Calculations on decomposition of chemisorbed OH into hydrogen and oxygen adatoms on Mo(110) pre-covered with 10.7 oxygen atoms per nm² (cell cross-section 1.12 nm^2) with rev-vdW-DF2 (remark: this method missed its lab check on clean surfaces' barriers; the layer rearranges into a lower form than its reference; the layer has a lower arrangement that the search missed) yield a reverse activation energy relative to the separately adsorbed products of 1.72 eV.